We ran DFT-PBE on In2NP (P3m1) and found that its volume is 21.0 Å³/atom.
When B3 titanium monocarbide is calculated with PET-OMat-S (machine-learned potential), the bulk modulus is 159 GPa. In the lab, TiC (Fm-3m) shows a bulk modulus of 240 GPa.